Simulation summary

the reaction CH3CH2I* → CH2CH2I* + H* on Ru(0001) precovered with 1.9 chd per nm², 1.59 nm² cell, chd: 1,3-cyclohexadiene | harmonic transition-state theory on optB88-vdW//rev-vdW-DF2 (remark: the same calculation in rev-vdW-DF2 missed its lab check on clean surfaces' barriers; any barrier to entering the layer is left out; only an estimate, as no saddle converged; may be too fast, as any rise to the separated fragments isn't counted; a reactant or product has no intact minimum; further bonds break past the saddle) | log10(sr) at 300 °C, with sr the reactive sticking coefficient without blocking by the layer -1.4
the reaction CO2* → CO* + O* on Mo(321) precovered with 9.0 CO per nm², 1.11 nm² cell | harmonic transition-state theory on RPBE//rev-vdW-DF2 (remark: the layer has a lower arrangement that the search missed; the barrier may be far too high, as the path may not begin at the reactant's lowest pose; the layer rearranges into a higher form than its reference, and a lower one may exist; the search may have missed a lower arrangement of the layer; any barrier to entering the layer is left out) | log10(sr) at 300 °C, with sr the reactive sticking coefficient without blocking by the layer -6.8
cleavage reaction N2H4(a) → 2 NH2(a) on the CH2CHCH2-covered Ir(211) facet (1.8 CH2CHCH2 per square nanometre), periodic surface cell of 1.09 square nanometres | harmonic transition-state theory on r²SCAN+rVV10//rev-vdW-DF2 (remark: the same calculation in rev-vdW-DF2 missed its lab check on clean surfaces' barriers; any barrier to entering the layer is left out) | log10(sr) at 300 °C, with sr the reactive sticking coefficient without blocking by the layer 0.0
the reaction Rh(EtCp)(cod)* → Rh(cod)* + (EtCp)* on Rh(211) precovered with 1.1 (EtCp) per nm², 1.78 nm² cell, cod: 1,5-cyclooctadiene | harmonic transition-state theory on RPBE//rev-vdW-DF2 (remark: may be too fast, as any rise to the separated fragments isn't counted) | log10(sr) at 300 °C, with sr the reactive sticking coefficient without blocking by the layer -18.1